DFT results

| compound | space group | system | method | calculated largest gap near EF [eV] | calculated gap between the highest occupied and lowest unoccupied levels [eV] | expt. |
|---|---|---|---|---|---|---|
| SnHgAg2S2Se2 | No. 5 | - | hybrid DFT (HSE06) | 0.702 | 0.702 | - |
| MoOCl3 | P21/c | Nb substituting for Mo, 1 in 8 | r2SCAN+rVV10 | 1.453 | 1.453 | - |
| cubic perovskite barium zirconate | - | - | RS-DDH | 5.274 | 5.274 | band gap = 5.3 eV (cubic perovskite) |
| HgPdTl2Cl6 | No. 12 | - | hybrid DFT (HSE06) | 2.819 | 2.819 | - |